Computed values

tetragonal PtTl2 in #140, compare: mixture by PBEsol against the same mixture relaxed again => energy above the competing phase assemblage at the GGA-PBEsol level 2 meV atom⁻¹